{"compound": "monatomic chlorine adsorbed on the (110) facet of RhAl terminated by both Al and Rh after uptake of 7.9 phosphorus adatoms per square nanometer", "system": "1.01 nm² cell", "method": "rev-vdW-DF2", "remark": "the layer has a lower arrangement that the search missed; the search may have missed a lower arrangement of the layer", "d_min(Cl–Al), adsorbate Cl to surface Al [Å]": 2.21}
{"compound": "AlCl4 adsorbed on Al/Cu-terminated θ-CuAl2(101)", "method": "rev-vdW-DF2", "remark": "some starts fell apart, so it may be short-lived", "d_min(Cl–Al), adsorbate Cl to surface Al [Å]": 2.42, "longest intra-adsorbate Al-Cl bond length [Å]": 2.27}